Calculated properties

We ran r2SCAN meta-GGA on the (101) face of tetragonal B2 Si1 V5 in I4/mcm (top layer a half layer of V, then B, V and V) and found that its work function is 4.10 eV.
When the (21-34) surface of In6SbO12 in R-3 (ending in InO3 over In4SbO6) is calculated with r2SCAN meta-GGA, the work function is 6.54 eV.
We ran r2SCAN meta-GGA on the (001) face of CrB-type SrSi (top layer SrSi, then SrSi) and found that its work function is 2.70 eV.
We ran r2SCAN meta-GGA on the (112) face of tetragonal La3 N3 Pt2 Si2 in I4/mmm (top layer Si, then LaN) and found that its work function is 3.05 eV.
When the (112) surface of ScRh2Ge in I4/mmm (ending in ScRh2Ge over ScRh2Ge) is calculated with r2SCAN meta-GGA, the work function is 4.03 eV.
We ran r2SCAN meta-GGA on the (100) face of tetragonal Sc₅ZrZn₄ intermetallic in P4/mmm (top layer ZrZn₃ (out of ZrZn₄), then 5 Sc) and found that its work function is 3.78 eV.
When the (20-1) face of monoclinic Cu2 Ge1 S3 Te1 Zn1 in Cm (top layer Zn, then 2 S) is calculated with r2SCAN meta-GGA, the work function is 5.58 eV.
We ran r2SCAN meta-GGA on the (0001) face of hexagonal V₄Al₂₃ intermetallic in P6₃/mmc (top layer 4 Al, then 3 Al) and found that its work function is 4.43 eV.
We ran r2SCAN+rVV10 on the (100) face of monoclinic cobalt platinum telluride (CoPtTe₄) in P2/m (top layer 2 Te, then CoPt) and found that its work function is 5.01 eV.
When the (10-11) face of trigonal palladium germanide (Pd₂₅Ge₉) in P-3 (top layer Pd, then Pd and Pd) is calculated with r2SCAN meta-GGA, the work function is 4.69 eV.
We ran r2SCAN meta-GGA on the (110) surface of DyFe4Al8 in I4/mmm (ending in 2 Fe over 2 Al) and found that its work function is 4.03 eV.
When the (10-11) surface of Fe3CoSi4 in R3 (ending in CoSi over Si) is calculated with r2SCAN meta-GGA, the work function is 4.63 eV.
We ran r2SCAN meta-GGA on the (100) face of monoclinic Y₂Pt₆Al intermetallic in C2/m (top layer Y, then 2 Pt) and found that its work function is 3.99 eV.
When the (001) face of orthorhombic SrPdPt intermetallic in Imma (top layer a half layer of Sr, then 2 Pd) is calculated with r2SCAN meta-GGA, the work function is 3.09 eV.
When the (001) face of orthorhombic LaPdGa intermetallic in Pnma (top layer La, then Pd) is calculated with r2SCAN meta-GGA, the work function is 2.78 eV.
We ran r2SCAN+rVV10 on the (11-20) face of hexagonal barium nitride (Ba₃N) in P6₃/mcm (top layer Ba, then 2 Ba) and found that its work function is 2.47 eV.